## rhombohedral cesium antimony chloride (space group R3m, No. 160)
r2SCAN+rVV10, under hydrostatic pressure results
bulk modulus under hydrostatic pressure: 17 GPa

## rhombohedral TlHg2SbTe4 (space group R-3m, No. 166)
r2SCAN+rVV10, under hydrostatic pressure results
bulk modulus under hydrostatic pressure: 38 GPa